First-principles data

(Sr, Ta)-codoped t-ZrO$_2$ (P42/nmc) with dopants on 6.25% and 12.5% of cation sites, respectively, relaxed lattice parameters and positions (zero stress), one Zr$_{26}$Ta$_4$Sr$_2$O$_{64}$ SQS, no configurational averaging / r2SCAN+rVV10 (remark: the tetragonal cell is distorted, and is tetragonal only on average) / average Bader charge per Ta atom: 3.02 e / average Bader charge per Zr atom: 2.69 e / average Bader charge per Sr atom: 1.60 e / average Bader charge per O atom: -1.33 e